crystal, space group, system, method, remark, result
surface reaction cyclo[CCHCH2CHCHCH](ads) → cyclo[CCHCHCHCHCH](ads) + H(ads) on Co(0001), -, -, harmonic transition-state theory on RPBE//rev-vdW-DF2, -, log10 k_f(200 °C) in s⁻¹ 5.8; log10 k_f(300 °C) in s⁻¹ 7.1; log10 k_f(400 °C) in s⁻¹ 8.1; log10 of the backward rate constant in site⁻¹ s⁻¹ at 300 °C and unit coverages 2.9
reaction AsI2(g) + e⁻ → AsI(g) + I⁻(g), -, -, r²SCAN-D4//ωB97X-D3(BJ), not checked against measurements, thermodynamic threshold energy at 0 K -0.95 eV
amorphous In-Ga-Zn oxide (In:Ga:Zn = 1:3:2), -, "O atom (bonded to 2 Ga and 1 Zn; 3.50 Å from the defect) at an O vacancy holding two H (charge 0; as two H on metals; the missing O was bonded to 2 Ga and 1 Zn; nearest metals Ga at 1.9 Å, Ga at 2.0 Å, Zn at 2.2 Å, Ga at 3.1 Å and Ga at 3.2 Å)", LAK on r²SCAN geometries, such values missed their lab check; a learned potential made the glass, ¹⁷O quadrupolar coupling constant C_Q 4.13 MHz
the reaction CHNH2* → CNH2* + H* on Si-terminated C54-TiSi2(111), -, -, optB88-vdW//rev-vdW-DF2, the same calculation in rev-vdW-DF2 missed its lab check, reaction barrier measured from the adsorbed reactant 0.88 eV
gas-phase dissociation Ir(acac)(chd)⁺ → Ir(chd)⁺ + acac, -, "acac: acetylacetonato, chd: 1,3-cyclohexadiene", ωB97M-V//ωB97X-D3(BJ), not checked against measurements, energy change on dissociation at 0 K 4.40 eV
Bi7Cu4S12, C2/m, "r2SCAN structure, axes b < c < a", r²SCAN + spin-orbit coupling + Boltzmann transport with a constant relaxation time, the same calculation in r2SCAN missed its lab check on Hall coefficients for a constant mean free path; a component's sign depends on the scattering that is assumed; so anisotropic that a polycrystal's value can lie far from the mean, "ordinary Hall coefficient R_0 in the weak-field limit at 295 K, averaged over directions (negative for electron-like carriers) -22.2 ×10⁻¹⁰ m³/C"
amorphous In-Ga-Zn-O (In:Ga:Zn = 2:1:1), -, "O atom (bonded to 2 In, 1 Ga and 1 Zn; 3.01 Å from the defect) at an O vacancy holding one H (charge -1; as H on metal; the missing O was bonded to 1 Ga and 2 Zn; nearest metals Zn at 1.6 Å, Ga at 1.6 Å, Zn at 2.2 Å, Zn at 2.6 Å and In at 3.3 Å)", r2SCAN, "not checked against measurements; a learned potential made the glass; the structure isn't a minimum in HSE06; it may ionize in a larger cell; metals trap two of the electrons, and in HSE06 such forms are almost never as stable as charge +1; without the cell's charged background, about 0.2 eV higher per unit of positive charge; with the core hole its sign may differ", "O 1s BE shift (initial state only) vs. mean O BE of the defect-free film -0.10 eV; O 1s binding energy shift in the initial-state approximation, relative to the same atom without the defect -0.01 eV"
O-site F in amorphous In-Zn mixed oxide ([In]:[Zn] = 1:1), -, "site: O, original bonds: O–Zn 1.87 Å, O–Zn 1.95 Å, O–In 2.03 Å", HISS, a learned potential made the glass; not checked against measurements; one site in one model, "V_O filling energy per ½F2 (charge 0 vacant, +1 occupied, ε_F at the CBM, negative if energy is released) -3.85 eV; V_O filling energy per ½F2 (charge +2 vacant, +1 occupied, ε_F at the CBM, negative if energy is released) -4.88 eV"